Simulation summary

α-cristobalite SiO2(101) with 4.9 single Si-OH groups per nm², reaction O-InCl2* + Sb(SiMe3)3 → O-InCl(Sb(SiMe3)2)* + SiMe3Cl (ligand swap with a co-reactant; following O-H* + InCl3 → O-InCl2* + HCl; the grafted In is bonded to one O and one OH of the surface), 1.63 nm² slab cell by r²SCAN+rVV10 → TS distance between the In and Sb atoms that become bonded 2.72 Å, TS distance between the Si and Cl atoms that become bonded 2.79 Å, TS bond length of the Sb–Si bond that is cleaved 2.91 Å, TS bond length of the In–Cl bond that is cleaved 3.66 Å, lower bound on ν_imag at the transition state 116 cm^-1